First-principles data

| Formula | Symmetry | Method | Enthalpy of formation [eV per atom] |
|---|---|---|---|
| BaFeH₆Na₂ | F-43m | DFT-r2SCAN | -0.35 |
| half-Heusler NaZnSb | F-43m | DFT-HSE06 | -0.34 |
| Nb6AlTe | F4132 | DFT-r2SCAN | -0.26 |
| BaY3Zn4Se2 | R-3m | DFT-r2SCAN | -1.13 |